1. (0001)-oriented Ti4Al2ON surface (P-3m1): DFT (r2SCAN) surface energy 1.86 J/m²
2. (10-14)-oriented Sc2TlS surface (R-3m): DFT (r2SCAN) surface energy 0.79 J/m²
3. (111)-oriented Cu3As surface (Pm-3m): DFT (r2SCAN) surface energy 0.91 J/m²
4. Hf2NiGa3 (R-3m), (12-32) surface: DFT (r2SCAN) surface energy 1.81 J/m²
5. (211)-oriented ZrIn surface (P4/mmm): DFT (r2SCAN) surface energy 1.47 J/m²
6. (001)-oriented WO3 surface (P4/nmm): DFT (r2SCAN) surface energy 0.39 J/m²
7. (100)-oriented RhSnS surface (P21/c): r2SCAN+rVV10 surface energy 1.25 J/m²
8. (013)-oriented NbBr2Cl2 surface (Immm): r2SCAN+rVV10 surface energy 0.14 J/m²